hexagonal YMgB$_{4}$ (P6/mmm), superlattice with 2/2 periodicity by HISS → calculated bandgap energy 0.00 eV
tetragonal ordered Pd$_{4}$Te$_{0.5}$S$_{0.5}$ (P$\bar{4}$), (001) biaxial strain, ε$_{∥}$ = -2.4%, ε$_{⊥}$ = 0 by HSE12s → calculated bandgap energy 0.00 eV
La2IrPd (Amm2) by HSE → calculated bandgap energy 0.00 eV
monoclinic Pd$_{10}$ZnIn (C2/m) by GAM → calculated bandgap energy 0.00 eV